Computed values

* rhombohedral Sc2AsO [R-3m]: LDA DOS near EF (about ±0.4 eV) 0.395 states/eV per atom